Computed values

formula  case  method  remark  ²⁵Mg quadrupolar coupling constant CQ [MHz]  local spin population from Voronoi analysis [electrons]
MgO  B at the Mg position adjacent to Ti at the Mg position, charge 0, spin 3/2, about C1 symmetry, nucleus: Mg with 6 O at 2.02 to 2.12 Å and 1 B at 2.53 Å, 4.26 Å from the atom with the most spin  PBEsol on HSE06 geometries  a state with opposed spins is lower; the ground state is unsure  -3.21  0.009